Calculated properties

1. Ag2AuIn (P4/mmm): PBEsol density of states within about 0.2 eV of the Fermi level 0.285 states/eV per atom, mean Fermi velocity 11.82 10⁵ m/s, shear modulus (Hill average) 24.83 GPa, Young's modulus (Hill average) 69.47 GPa, elastic constant C11 137.1 GPa, elastic constant C12 123.0 GPa
2. FeCu4S4 (I-42m): r2SCAN density of states within about 0.2 eV of the Fermi level 0.322 states/eV per atom, spin polarisation near the Fermi level 91.22 %, largest spin moment on one atom 3.272 μB
3. Hf4PdHg (P4/mmm): PBEsol density of states within about 0.2 eV of the Fermi level 0.678 states/eV per atom, shear modulus (Hill average) 49.44 GPa, Young's modulus (Hill average) 132.1 GPa, elastic constant C11 207.0 GPa, elastic constant C12 81.38 GPa, elastic constant C13 122.1 GPa
4. MoFe4 (I4/m): PBEsol density of states within about 0.2 eV of the Fermi level 0.731 states/eV per atom, spin polarisation near the Fermi level 9.03 %, shear modulus (Hill average) 97.83 GPa, Young's modulus (Hill average) 257.2 GPa, elastic constant C11 351.6 GPa, elastic constant C12 146.9 GPa
5. Ti3STe5 (P3m1): LDA density of states within about 0.2 eV of the Fermi level 0.489 states/eV per atom
6. Ga4PN2Sb (Pm): vdW-DF3-opt1 density of states within about 0.2 eV of the Fermi level 0.152 states/eV per atom
7. CsVAs2 (Fd-3m): LDA density of states within about 0.2 eV of the Fermi level 0.558 states/eV per atom
8. Ag2In2SnSb (P-4m2): HSE06 density of states within about 0.2 eV of the Fermi level 0.369 states/eV per atom
9. YScCu2Ga2 (P-3m1): PBEsol density of states within about 0.2 eV of the Fermi level 0.487 states/eV per atom, shear modulus (Hill average) 61.54 GPa, Young's modulus (Hill average) 152.6 GPa, elastic constant C11 213.1 GPa, elastic constant C12 67.55 GPa, elastic constant C13 47.88 GPa
10. TiNbNi2Zn2 (P-3m1), pressurized to 20 GPa: GAM (remark: doubtful) density of states within about 0.2 eV of the Fermi level 0.419 states/eV per atom
11. Hf2SiO (P63/mmc), +1.5% biaxial strain in the (0001) plane, other dimensions held: r2SCAN density of states within about 0.2 eV of the Fermi level 0.287 states/eV per atom, energy relative to the unstrained cell 7.414 meV/atom, mean in-plane stress, positive in tension 5.272 GPa
12. BaCaPtAl (R3m): SCAN density of states within about 0.2 eV of the Fermi level 0.947 states/eV per atom, mean Fermi velocity 3.433 10⁵ m/s
13. Nb7Mo (I4/mmm): HSE06 density of states within about 0.2 eV of the Fermi level 1.021 states/eV per atom
14. MgCdZn2 (I4/mmm): PBEsol density of states within about 0.2 eV of the Fermi level 0.316 states/eV per atom, shear modulus (Hill average) 13.81 GPa, Young's modulus (Hill average) 38.58 GPa, elastic constant C11 95.66 GPa, elastic constant C12 35.11 GPa, elastic constant C13 55.40 GPa
15. TaNb2Si2C5 (P3m1): MS-PBEl density of states within about 0.2 eV of the Fermi level 0.306 states/eV per atom
16. LaYRu2Co2B4 (C222), under uniaxial strain of -0.75% in the [100] direction: BEEF-vdW density of states within about 0.2 eV of the Fermi level 0.317 states/eV per atom, energy relative to the unstrained cell 0.795 meV/atom, uniaxial stress, positive in tension -2.117 GPa
17. SrPt2B2C (I4/mmm): r2SCAN+rVV10 density of states within about 0.2 eV of the Fermi level 0.134 states/eV per atom
18. WV3C4 (P-6m2), on the lattice of WMo3C4: HSE12 density of states within about 0.2 eV of the Fermi level 0.473 states/eV per atom
19. Cu4As (I4/m), +2.4% uniaxial deformation along [110], cell otherwise fixed: PBEsol density of states within about 0.2 eV of the Fermi level 0.304 states/eV per atom, energy relative to the unstrained cell 4.019 meV/atom, uniaxial stress, positive in tension 4.137 GPa
20. InAl3P3Bi (P3m1), pressurized to 1.5 GPa: N12 density of states within about 0.2 eV of the Fermi level 0.123 states/eV per atom
21. Ti3Mo2 (R-3m), (0001) plane strained biaxially by +2%, remaining dimensions unchanged: HSE06 density of states within about 0.2 eV of the Fermi level 0.715 states/eV per atom, energy relative to the unstrained cell 16.91 meV/atom, mean in-plane stress, positive in tension 7.845 GPa
22. Cr3Si-type V3Pt, under uniaxial strain of +1.5% in the [110] direction: TM density of states within about 0.2 eV of the Fermi level 1.430 states/eV per atom
23. Mg2RuGa3 (R-3m): MS-PBEl density of states within about 0.2 eV of the Fermi level 0.371 states/eV per atom
24. MgAuCu2 (I-4m2): PBEsol density of states within about 0.2 eV of the Fermi level 0.302 states/eV per atom, mean Fermi velocity 10.66 10⁵ m/s, shear modulus (Hill average) 38.13 GPa, Young's modulus (Hill average) 103.7 GPa, elastic constant C11 143.1 GPa, elastic constant C12 115.2 GPa